Simulation summary

When an ordered alloy with Ti substituting for 1 of 16 Ge atoms in Ge [Fd-3m] (electrically neutral F-43m cell of Ge₁₅Ti, shear loading along [11-2] on (111), fully relaxed apart from the imposed shear) is calculated with r2SCAN, the shear stress based on instantaneous area at a shear strain γ of 21% is 4.82 GPa, the shear stress based on instantaneous area at a shear strain γ of 24.5% is 4.84 GPa and the shear stress based on instantaneous area at a shear strain γ of 26.2% is 4.82 GPa.
When rhombohedral CoPtO₂ [R-3m] (delafossite structure, in shear on (0001) along [01-10], other stresses relaxed) is calculated with r2SCAN, the shear stress based on instantaneous area at a shear strain γ of 1.4% is 1.18 GPa, the shear stress based on instantaneous area at a shear strain γ of 3.5% is 2.99 GPa, the shear stress based on instantaneous area at a shear strain γ of 7% is 6.03 GPa, the shear stress based on instantaneous area at a shear strain γ of 10.5% is 9.18 GPa, the shear stress based on instantaneous area at a shear strain γ of 14% is 12.5 GPa and the shear stress based on instantaneous area at a shear strain γ of 17.5% is 15.9 GPa.
When cubic SiC [F-43m] (pure shear stress on the (001) plane in the [110] direction) is calculated with PBEsol, the shear stress based on instantaneous area at a shear strain γ of 1.4% is 3.41 GPa, the shear stress based on instantaneous area at a shear strain γ of 3.5% is 8.49 GPa, the shear stress based on instantaneous area at a shear strain γ of 7% is 16.7 GPa, the shear stress based on instantaneous area at a shear strain γ of 10.5% is 24.5 GPa, the shear stress based on instantaneous area at a shear strain γ of 14% is 31.7 GPa and the shear stress based on instantaneous area at a shear strain γ of 17.5% is 37.9 GPa.
When tetragonal RuO₂ [P4₂/mnm] (rutile type, shear system (110)[001], other stress components held at zero) is calculated with r2SCAN (remark: run without spin, though a magnetic state lies lower at the highest stress; past the first instability in r2SCAN), the shear stress based on instantaneous area at a shear strain γ of 28% is 29.5 GPa and the shear stress based on instantaneous area at a shear strain γ of 28.9% is 29.8 GPa.